{"formula": "elementary step CCH2CCHCHCC* + * → CCHCHCC* + CH2C* on Ir(100)", "xc": "optB88-vdW//rev-vdW-DF2", "remark": "the same calculation in rev-vdW-DF2 missed its lab check; the barrier may be too low, as DFT didn't follow the whole path", "forward barrier Ea,fwd, referenced to the adsorbed reactant [eV]": 1.11}
{"formula": "the reaction cyclo[CCH(O)CH2CH2CCHCHCH2]* → cyclo[CCH(O)CH2CH2CCHCHCH]* + H* on Rh(100)", "xc": "optB88-vdW//rev-vdW-DF2", "remark": "the same calculation in rev-vdW-DF2 missed its lab check", "forward barrier Ea,fwd, referenced to the adsorbed reactant [eV]": 0.58}
{"formula": "reaction MoO2(acac)2* → MoO2(CH3C(O)CHC(CH2)O)(acac)* + H* on Mo(321) precovered with 5.4 Si per nm²", "case": "1.67 nm² cell, acac: acetylacetonate", "xc": "RPBE//rev-vdW-DF2", "forward barrier Ea,fwd, referenced to the adsorbed reactant [eV]": 1.02, "ETS − E(gas-phase reactant) [eV]": -0.22}
{"formula": "decomposition of adsorbed Ru(acac)3 to adsorbed Ru(acac)2 and adsorbed acetylacetonate on the ruthenium (0001) surface precovered with 13.2 aluminum atoms per square nanometer", "case": "1.59 nm² cell, acac: acetylacetonate", "xc": "rev-vdW-DF2", "remark": "this method missed its lab check on clean surfaces' barriers; the surface itself rearranges; the search may have missed a lower arrangement of the layer; DFT didn't follow the whole path", "forward barrier Ea,fwd, referenced to the adsorbed reactant [eV]": 0.36, "ETS − E(gas-phase reactant) [eV]": -2.23}